Simulation summary

the gas-phase reaction WCl5I → WCl5 + I was studied in a collision-limit estimate on ωB97M(2)//PBE0-D3(BJ) (remark: not checked against measurements; spin-orbit coupling is treated only roughly), where its log10 of the upper limit to the high-pressure-limit rate constant (s⁻¹) at 200 °C equals 9.1, its log10 of the upper limit to the high-pressure-limit rate constant (s⁻¹) at 300 °C equals 10.4 and its log10 of the upper limit to the high-pressure-limit rate constant (s⁻¹) at 400 °C equals 11.4.
the gas-phase reaction AlH2(NH2) → AlH(NH2) + H was studied in a collision-limit estimate on r2SCAN-D4//PBE0-D3(BJ) (remark: not checked against measurements), where its log10 of the upper limit to the high-pressure-limit rate constant (s⁻¹) at 200 °C equals -20.8, its log10 of the upper limit to the high-pressure-limit rate constant (s⁻¹) at 300 °C equals -14.2 and its log10 of the upper limit to the high-pressure-limit rate constant (s⁻¹) at 400 °C equals -9.6.
the gas-phase reaction NbF4(SH) → NbF4 + SH was studied in a collision-limit estimate on ωB97M-V//PBE0-D3(BJ) (remark: not checked against measurements), where its log10 of the upper limit to the high-pressure-limit rate constant (s⁻¹) at 200 °C equals -11.0, its log10 of the upper limit to the high-pressure-limit rate constant (s⁻¹) at 300 °C equals -6.0 and its log10 of the upper limit to the high-pressure-limit rate constant (s⁻¹) at 400 °C equals -2.5.
the gas-phase reaction MoO2Br2 → MoOBr2 + O was studied in a collision-limit estimate on PBE0-D3(BJ) (remark: not checked against measurements), where its log10 of the upper limit to the high-pressure-limit rate constant (s⁻¹) at 200 °C equals -44.5, its log10 of the upper limit to the high-pressure-limit rate constant (s⁻¹) at 300 °C equals -33.6 and its log10 of the upper limit to the high-pressure-limit rate constant (s⁻¹) at 400 °C equals -25.9.
the gas-phase reaction IrCp(chd) → Ir(chd) + Cp (chd: 1,3-cyclohexadiene) was studied in a collision-limit estimate on PBE0-D3(BJ) (remark: not checked against measurements), where its log10 of the upper limit to the high-pressure-limit rate constant (s⁻¹) at 200 °C equals -36.4, its log10 of the upper limit to the high-pressure-limit rate constant (s⁻¹) at 300 °C equals -26.3 and its log10 of the upper limit to the high-pressure-limit rate constant (s⁻¹) at 400 °C equals -19.3.
Within a collision-limit estimate on CCSD(T)//PBE0-D3(BJ), the gas-phase reaction InEt2 → InEt + Et (remark: not checked against measurements) is found to have a log10 of the upper limit to the high-pressure-limit rate constant (s⁻¹) at 200 °C of 9.3, a log10 of the upper limit to the high-pressure-limit rate constant (s⁻¹) at 300 °C of 10.9 and a log10 of the upper limit to the high-pressure-limit rate constant (s⁻¹) at 400 °C of 12.1.
Within a collision-limit estimate on PBE0-D3(BJ), the gas-phase reaction SnCl3(OSiMe3) → SnCl3 + OSiMe3 (remark: not checked against measurements) is found to have a log10 of the upper limit to the high-pressure-limit rate constant (s⁻¹) at 200 °C of -20.2, a log10 of the upper limit to the high-pressure-limit rate constant (s⁻¹) at 300 °C of -13.2 and a log10 of the upper limit to the high-pressure-limit rate constant (s⁻¹) at 400 °C of -8.3.
Within a collision-limit estimate on r2SCAN-D4//PBE0-D3(BJ), the gas-phase reaction YCl3(NH3) → YCl3 + NH3 (remark: not checked against measurements) is found to have a log10 of the upper limit to the high-pressure-limit rate constant (s⁻¹) at 200 °C of 1.3, a log10 of the upper limit to the high-pressure-limit rate constant (s⁻¹) at 300 °C of 4.1 and a log10 of the upper limit to the high-pressure-limit rate constant (s⁻¹) at 400 °C of 6.0.
Within a collision-limit estimate on CCSD(T)//PBE0-D3(BJ), the gas-phase reaction YCl2(NH2) → YCl2 + NH2 (remark: not checked against measurements) is found to have a log10 of the upper limit to the high-pressure-limit rate constant (s⁻¹) at 200 °C of -28.6, a log10 of the upper limit to the high-pressure-limit rate constant (s⁻¹) at 300 °C of -20.5 and a log10 of the upper limit to the high-pressure-limit rate constant (s⁻¹) at 400 °C of -14.8.
Within a collision-limit estimate on CCSD(T)//PBE0-D3(BJ), the gas-phase reaction HfMe(OMe)3 → Hf(OMe)3 + Me (remark: not checked against measurements) is found to have a log10 of the upper limit to the high-pressure-limit rate constant (s⁻¹) at 200 °C of -15.3, a log10 of the upper limit to the high-pressure-limit rate constant (s⁻¹) at 300 °C of -9.2 and a log10 of the upper limit to the high-pressure-limit rate constant (s⁻¹) at 400 °C of -4.9.
the gas-phase reaction La(vinyl)Cl2 → LaCl2 + vinyl was studied in a collision-limit estimate on r2SCAN-D4//PBE0-D3(BJ) (remark: not checked against measurements), where its log10 of the upper limit to the high-pressure-limit rate constant (s⁻¹) at 200 °C equals -16.4, its log10 of the upper limit to the high-pressure-limit rate constant (s⁻¹) at 300 °C equals -10.3 and its log10 of the upper limit to the high-pressure-limit rate constant (s⁻¹) at 400 °C equals -6.0.
Within a collision-limit estimate on PBE0-D3(BJ), the gas-phase reaction GePh4 → GePh3 + Ph (remark: not checked against measurements) is found to have a log10 of the upper limit to the high-pressure-limit rate constant (s⁻¹) at 200 °C of -19.6, a log10 of the upper limit to the high-pressure-limit rate constant (s⁻¹) at 300 °C of -12.6 and a log10 of the upper limit to the high-pressure-limit rate constant (s⁻¹) at 400 °C of -7.7.
the gas-phase reaction [Ti(NH2)4]2 → 2 Ti(NH2)4 was studied in a collision-limit estimate on r2SCAN-D4//PBE0-D3(BJ) (remark: not checked against measurements), where its log10 of the upper limit to the high-pressure-limit rate constant (s⁻¹) at 200 °C equals 10.7 and its log10 of the upper limit to the high-pressure-limit rate constant (s⁻¹) at 300 °C equals 12.6.
Within a collision-limit estimate on CCSD(T)//PBE0-D3(BJ), the gas-phase reaction AsCl2(NHMe) → AsCl2 + NHMe (remark: not checked against measurements) is found to have a log10 of the upper limit to the high-pressure-limit rate constant (s⁻¹) at 200 °C of -11.1, a log10 of the upper limit to the high-pressure-limit rate constant (s⁻¹) at 300 °C of -5.9 and a log10 of the upper limit to the high-pressure-limit rate constant (s⁻¹) at 400 °C of -2.2.
the gas-phase reaction SiF4(NH2Me) → SiF4 + MeNH2 was studied in a collision-limit estimate on ωB97M-V//PBE0-D3(BJ) (remark: not checked against measurements; at the collision or kT/h limit), where its log10 of the upper limit to the high-pressure-limit rate constant (s⁻¹) at 300 °C equals 13.1.
the gas-phase reaction BiH2Ph → BiH2 + Ph was studied in a collision-limit estimate on ωB97M-V//PBE0-D3(BJ) (remark: not checked against measurements), where its log10 of the upper limit to the high-pressure-limit rate constant (s⁻¹) at 200 °C equals -8.7, its log10 of the upper limit to the high-pressure-limit rate constant (s⁻¹) at 300 °C equals -4.1 and its log10 of the upper limit to the high-pressure-limit rate constant (s⁻¹) at 400 °C equals -0.8.